Simulation summary

formula; system; theory; remark; result
Ir deposition on an Ir(111) substrate by thermal ALD with sequential exposures to IrCl3 and then O2; doses: 10 Pa for 2 s then 100 Pa for 10 s, with 5 s purges; a mean-field microkinetic model on optB88-vdW//rev-vdW-DF2 (worse than guessing on published processes); "this model missed its lab check; unlimited, CVD-like growth from an endless supply of gas, with solid IrO2 favoured"; net Ir deposition per ALD cycle at 300 °C 10 atoms/nm²
IrSi thermal ALD (IrCl(CO)3 → SiH2I2 pulse sequence) on IrSi(011) (Si-terminated, b < a < c); doses: 10 Pa for 2 s then 100 Pa for 10 s, with 5 s purges; a mean-field microkinetic model on r2SCAN+rVV10//rev-vdW-DF2 (worse than guessing on published processes); "this model missed its lab check; growth from the precursor alone may be false; the model has no sink for the precursor's carbon, so any that stays limits growth; some by-products' volatility is assumed; no growth of IrSi, with solid SiC favoured; that may be false, as this functional puts deposition too far uphill; not yet steady"; "net Ir deposition per ALD cycle at 100 °C 0.00 atoms/nm²; net Si deposition per ALD cycle at 100 °C 0.00 atoms/nm²"